Computed values

gas-phase reaction VMe4 + NH3 → VMe3(NH2) + CH4; ωB97M(2)//PBE0-D3(BJ) (remark: not checked against measurements); reaction enthalpy change, ΔH_rxn (298 K): -117.7 kJ mol⁻¹
gas-phase reaction MoOF₄ + SiH₃N(CH₃)₂ → MoO(N(CH₃)₂)F₃ + SiH₃F; PBE0-D3(BJ)//ωB97X-D3(BJ) (remark: not checked against measurements); enthalpy change from reactants to products at 298 K: -74.1 kJ mol⁻¹